Simulation summary

Formula & Space group & System & Method & Remark & low-T effective defect formation energy, E$_{f}$^eff, for the on-stoichiometry crystal [eV] \\
\hline
Al$_{2}$Y & Fd$\bar{3}$m & antisite yttrium on the aluminum sublattice & RPBE + dilute-defect thermodynamics & not checked against measurements & 1.86 \\
CaSi$_{2}$ & R$\bar{3}$m & silicon-site vacancy, 6c silicon site, first neighbor another silicon atom 2.43 Å away & r2SCAN + dilute-defect thermodynamics & not checked against measurements & 2.76 \\
HfSi2 & Cmcm & Si vacancy, the 4c Si site whose nearest neighbor is Si at 2.39 Å & r2SCAN + dilute-defect thermodynamics & not checked against measurements & 0.61 \\
OsSi & Pm$\bar{3}$m & osmium self-interstitial & r2SCAN + dilute-defect thermodynamics & not checked against measurements; a host atom left its site as it relaxed; may not be converged with the cell's size & 9.54 \\
Pd2Si & P-62m & Si vacancy, the 1b Si site & r2SCAN + dilute-defect thermodynamics & not checked against measurements; the crystal distorts easily, so it may depend on the cell & 1.80 \\
NiAl & Pm-3m & Al vacancy & PBEsol + dilute-defect thermodynamics & not checked against measurements & 1.86 \\
TaSi2 & P6222 & Si vacancy & PBEsol + dilute-defect thermodynamics & not checked against measurements & 2.05 \\
Al2Ti & Cmmm & Al on Ti's site, with the a axis shorter than b & PBEsol + dilute-defect thermodynamics & not checked against measurements & 1.10 \\
Al$_{3}$Ta & I4/mmm & tantalum-site vacancy, Al3Ti-type structure & PBEsol + dilute-defect thermodynamics & not checked against measurements & 1.29 \\
NiSi & Pnma & silicon-site vacancy & r2SCAN + dilute-defect thermodynamics & not checked against measurements & 1.38 \\
Pd$_{2}$Al$_{3}$ & P$\bar{3}$m1 & aluminum self-interstitial & r2SCAN + dilute-defect thermodynamics & not checked against measurements & 0.76 \\
CuAl & C2/m & antisite aluminum on the copper sublattice, 4i Wyckoff site of Cu, closest atom Al at a distance of 2.49 Å, unit cell with β = 125° & RPBE + dilute-defect thermodynamics & not checked against measurements & 0.50 \\
Rh$_{2}$Si & Pnma & antisite rhodium on the silicon sublattice & RPBE + dilute-defect thermodynamics & not checked against measurements & 1.34 \\
CaSi & Cmcm & calcium self-interstitial & r2SCAN + dilute-defect thermodynamics & not checked against measurements & 3.89 \\
AuAl & P2$_{1}$/m & antisite gold on the aluminum sublattice, Al site at Wyckoff position 2e, nearest neighbor is Au at 2.59 Å, cell angle β = 92° & r2SCAN + dilute-defect thermodynamics & not checked against measurements & 1.07 \\
RhSi & Pnma & rhodium-site vacancy & RPBE + dilute-defect thermodynamics & not checked against measurements & 1.95 \\